{"formula": "tetragonal Au4MgSr2Si3", "sg": "P-4m2, #115", "xc": "r2SCAN meta-GGA", "bulk resistivity times mean free path along the axis where the product is largest [×10⁻¹⁶ Ω m²]": 16.4}
{"formula": "Y4P3S", "sg": "I4/mmm", "xc": "r2SCAN meta-GGA", "bulk resistivity times mean free path along the axis where the product is largest [×10⁻¹⁶ Ω m²]": 29.3}
{"formula": "orthorhombic CuSrBa2", "sg": "Cmcm, #63", "xc": "r²SCAN+rVV10", "bulk resistivity times mean free path along the axis where the product is largest [×10⁻¹⁶ Ω m²]": 38.2, "charge-current spin polarization Pj [%]": 13}
{"formula": "tetragonal Ga4Pd3NiLa2", "sg": "P-4m2, #115", "xc": "r2SCAN meta-GGA", "bulk resistivity times mean free path along the axis where the product is largest [×10⁻¹⁶ Ω m²]": 32.8}
{"formula": "Th2FeB10", "sg": "Pbam", "xc": "r2SCAN meta-GGA", "bulk resistivity times mean free path along the axis where the product is largest [×10⁻¹⁶ Ω m²]": 28.0}
{"formula": "monoclinic Ag5SF5", "sg": "C2/m, #12", "xc": "r2SCAN meta-GGA", "bulk resistivity times mean free path along the axis where the product is largest [×10⁻¹⁶ Ω m²]": 118}
{"formula": "orthorhombic Pt2RuY3", "sg": "Cmmm, #65", "xc": "r2SCAN meta-GGA", "bulk resistivity times mean free path along the axis where the product is largest [×10⁻¹⁶ Ω m²]": 19.6}
{"formula": "orthorhombic MnAgO3", "sg": "Cmmm, #65", "xc": "r²SCAN+U", "bulk resistivity times mean free path along the axis where the product is largest [×10⁻¹⁶ Ω m²]": 62.1, "charge-current spin polarization Pj [%]": -6}